Compound  Symmetry  Case  Functional  Remark  Result  lab value
AsSbSe2Te  -  freestanding sheet, two monolayers stacked with a 180° twist, selenium above tellurium  PBE+D3(BJ)  -  adhesion energy between the two layers 0.413 J/m2  -
zinc-blende GaSb  F-43m  -  optB86b-vdW  doubtful  hardness (Vickers, empirical estimate) 4.282 GPa; polycrystalline longitudinal sound velocity 3.978 km/s; isotropic aggregate V_S 2.285 km/s; Debye temperature (elastic) 245.2 K  Knoop hardness = 4.48 GPa (sphalerite, varies by 0.27 GPa with indenter orientation), longitudinal speed of sound = 4.26 km/s (298 K), transverse speed of sound = 2.52 km/s, Debye temperature = 266 K